Calculations on the reaction Ir(EtCp)(cod)* → Ir(cyclo[CCH2CH2CHCHCH2CH2CH])(EtCp)* + H* on Ir(111) precovered with 5.6 CO per nm² (1.61 nm² cell, cod: 1,5-cyclooctadiene) with RPBE//rev-vdW-DF2 (remark: the barrier may be too high, as the path starts above the reactants' lowest state) yield a TS energy shift, covered minus clean surface, gas-referenced of 1.56 eV.